1. FePd2Au (R-3m, rhombohedral): vdW-DF-cx net spin moment 0.90 μB per atom
2. Cu5HF4 (R-3m, rhombohedral): PET-MAD-S 1.6 (machine-learned potential) formation enthalpy -0.82 eV per atom
3. YFe2GeP (I4mm, tetragonal): MACE-MPA-0 (machine-learned potential) V/N 14.7 Å³/atom
4. CaNi2AlGa (I-4m2, tetragonal): MACE-MPA-0 (machine-learned potential) (remark: without LO-TO splitting) top zone-centre optical mode 244 cm^-1
5. HgGaCl4 (P-1, triclinic), uniaxial [100] strain of -2.4%: rev-vdW-DF2 computed band gap 2.52 eV
6. HfPtTe4 (P2/m, monoclinic), at the lattice parameters of TiPtTe4: vdW-DF2 DOS near EF (about ±0.2 eV) 0.362 states/eV per atom
7. CdZn2Se3 (P3m1), on the lattice of CdZn2S3: DFT-PBEsol average nearest-neighbor distance 2.361 Å, mean distance d_avg of the 4 nearest atoms from the Se site 2.395 Å
8. CoAg4Cu3 (P3m1, trigonal): EAM (force field) polycrystalline shear modulus in the Voigt-Reuss-Hill approximation 35.55 GPa, E_Hill 97.01 GPa, C11 172.2 GPa, C12 106.2 GPa, C13 82.41 GPa, C33 187.1 GPa
9. IrPd3 (Pm-3m, cubic): DFT-HSE06 computed band gap 0.00 eV
10. ZnLuAlTe4 (I-4, tetragonal): AM05 V/N 33.5 Å³/atom
11. ZnInGeAs3 (Cm), -1.5% biaxial strain in the (001) plane: optB88-vdW DOS near EF (about ±0.2 eV) 0.026 states/eV per atom
12. lithium tetraselenophosphate (I-42m, tetragonal): vdW-DF3-opt1 hole conductivity effective mass (directional harmonic mean) 0.937 m0, polycrystalline shear modulus in the Voigt-Reuss-Hill approximation 9.24 GPa, E_Hill 25.14 GPa, C11 41.70 GPa, C12 23.48 GPa
13. HfZrB2 (P4/mmm, tetragonal): TPSS computed band gap 0.00 eV
14. Hf4NbGa3 (I4/mmm): DFT-PBEsol reflectance (589 nm) 61.08 %, index of refraction at 589 nm 4.361, optical extinction coefficient at a wavelength of 589 nm 4.010, index of refraction at 193 nm 1.385, optical extinction coefficient at a wavelength of 193 nm 2.236
15. FrLi3S2 (P-3m1, trigonal): DFT-HSE06 computed band gap 3.54 eV
16. Ti2Cu3Ni (Cmmm, orthorhombic), at the lattice parameters of Ti2Cu3Al: DFT-HSE06 DOS near EF (about ±0.2 eV) 0.455 states/eV per atom, spin polarization P close to the Fermi level 1.27 %, maximum site-projected spin moment 1.042 Bohr magnetons